triclinic Pd9PtAl4 [P1, No. 1], short dopant–dopant distance; r²SCAN; N(E) within ~0.4 eV of E_F 0.339 states/eV per atom
monoclinic MnFe2Pt8 [C2/m, No. 12]; GGA-PBEsol; N(E) within ~0.4 eV of E_F 0.969 states/eV per atom; spin polarization ratio near the Fermi energy -3.59 %; arithmetic mean of the Voigt and Reuss shear moduli 90.49 GPa; VRH Young's modulus 241.2 GPa; largest atomic spin magnetic moment 3.655 μB; ν_H 0.333
tetragonal TaVW4 [P4/mmm, No. 123], neutral W vacancy (next to 4 Ta, 1 V and 9 W), 24-atom simulation cell; GGA-PBEsol; N(E) within ~0.4 eV of E_F 0.636 states/eV per atom
orthorhombic NaBaNb2O6 [Cmmm, No. 65], neutral O self-interstitial, 30-atom simulation cell; r²SCAN; N(E) within ~0.4 eV of E_F 0.114 states/eV per atom